Computed values

| compound | system | theory | remark | energy relative to the polar o-phase (Pca2_1) [meV per formula unit] |
|---|---|---|---|---|
| monoclinic (P21/c) Hf0.5Zr0.5O2 with S on 6.25% of the anion sites | fully relaxed Hf16Zr16O60S4 supercell, one special quasi-random structure | DFT (r2SCAN) | not checked against measurements | -68.7 |
| tetragonal (P42/nmc) ZrO2 with Al on 3.12% of the cation sites and H on 1.56% of the anion sites | stress-free, one quasi-random Zr31AlO63H cell | DFT (r2SCAN) | the same calculation in r2SCAN+rVV10 missed its lab check | 18.2 |
| non-polar orthorhombic (Pbcn) HfO2 with Si on 6.25% of the cation sites and Sn on 6.25% of the cation sites | stress-free, one quasi-random Hf28Si2Sn2O64 cell | DFT (r2SCAN) | not checked against measurements; the polar phase is strongly distorted | -15.9 |
| monoclinic (P21/c) ZrO2 with Mg on 6.25% of the cation sites and Mo on 6.25% of the cation sites | stress-free, one quasi-random Zr28Mg2Mo2O64 cell | DFT (r2SCAN) | not checked against measurements | -40.6 |
| antipolar orthorhombic (Pbca) Hf0.25Zr0.75O2 with Ti on 6.25% of the cation sites | stress-free, one quasi-random Zr23Hf7Ti2O64 cell | DFT (r2SCAN) | not checked against measurements | -6.6 |
| antipolar orthorhombic (Pbca) ZrO2 where Mg occupies 3.12% of the cation sites and the O sublattice has 1.56% compensating and 3.12% uncompensated vacancies | fully relaxed Zr31MgO61 supercell, one special quasi-random structure | r2SCAN+rVV10 | not checked against measurements | -10.3 |
| monoclinic (P21/c) HfO2 with Sr on 6.25% of the cation sites and W on 6.25% of the cation sites | stress-free, one quasi-random Hf28Sr2W2O64 cell | DFT (r2SCAN) | not checked against measurements | -40.1 |
| antipolar orthorhombic HfO2 (space group Pbca) in which lanthanum substitutes for 6.25% of the cations and hydrogen for 3.12% of the anions | fully relaxed Hf30La2O62H2 supercell, one special quasi-random structure | HSE06 on r2SCAN+rVV10 geometries | not checked against measurements | -6.7 |
| antipolar orthorhombic (Pbca) Hf0.5Zr0.5O2 with Al on 9.38% of the cation sites and V on 9.38% of the cation sites | stress-free, one quasi-random Hf13Zr13Al3V3O64 cell | r2SCAN+rVV10 | not checked against measurements | 37.3 |
| Hf0.75Zr0.25O2:Gd (6.25 cat%) in the monoclinic P21/c phase with compensating V_O on 1.56% of sites | fully relaxed Hf23Zr7Gd2O63 supercell, one special quasi-random structure | r2SCAN+rVV10 | not checked against measurements | -28.0 |
| antipolar orthorhombic Pbca HfO2 with cation fractions of 6.25% scandium and 6.25% phosphorus | fully relaxed Hf28Sc2P2O64 supercell, one special quasi-random structure | HSE06 on r2SCAN+rVV10 geometries | not checked against measurements | 13.2 |
| antipolar orthorhombic Pbca ZrO2 with cation fractions of 6.25% strontium and 12.5% niobium | fully relaxed Zr26Nb4Sr2O64 supercell, one special quasi-random structure | DFT (r2SCAN) | not checked against measurements | -4.9 |
| monoclinic ZrO2, space group P21/c, with La on 12.5% and Mo on 6.25% of cation sites | fully relaxed Zr26La4Mo2O64 supercell, one special quasi-random structure | r2SCAN+rVV10 | not checked against measurements; the monoclinic phase is strongly distorted | -17.8 |
| tetragonal (P42/nmc) Hf0.5Zr0.5O2 with Sc on 12.5% of the cation sites and W on 6.25% of the cation sites | stress-free, one quasi-random Hf13Zr13Sc4W2O64 cell | HSE06 on r2SCAN+rVV10 geometries | the same calculation in r2SCAN+rVV10 missed its lab check; the tetragonal cell is distorted, and is tetragonal only on average | 7.3 |
| monoclinic HfO2, space group P21/c, with Sc on 9.38% and V on 9.38% of cation sites | fully relaxed Hf26Sc3V3O64 supercell, one special quasi-random structure | DFT (r2SCAN) | not checked against measurements | -46.9 |
| antipolar orthorhombic (Pbca) ZrO2 with Al on 6.25% of the cation sites and H on 3.12% of the anion sites | stress-free, one quasi-random Zr30Al2O62H2 cell | r2SCAN+rVV10 | not checked against measurements | 5.8 |